First-principles data

neptunium plutonium chloride NpPuCl<sub>5</sub> in P2<sub>1</sub>/m by r2SCAN+rVV10 → heat of formation -2.42 eV atom⁻¹
CoFeGe2O6 in C2/c by r2SCAN+U → heat of formation -1.72 eV atom⁻¹
Li2PtCl4 in P4/mmm by DFT (r2SCAN) → heat of formation -1.29 eV atom⁻¹
Cs3NaAg2F9 in P-3m1 by DFT (r2SCAN) → heat of formation -2.26 eV atom⁻¹
intermetallic Zr<sub>6</sub>AuBi in Pm-3 by DFT (r2SCAN) → heat of formation -0.33 eV atom⁻¹
lithium thallium bismuth oxide LiTlBi<sub>2</sub>O<sub>6</sub> in R3 by DFT (r2SCAN) → heat of formation -1.13 eV atom⁻¹
intermetallic Zr<sub>6</sub>ZnGa in P4/mmm by DFT (r2SCAN) → heat of formation -0.24 eV atom⁻¹
magnesium cobalt oxide MgCoO<sub>2</sub> in P2<sub>1</sub>/m by r2SCAN+U → heat of formation -2.14 eV atom⁻¹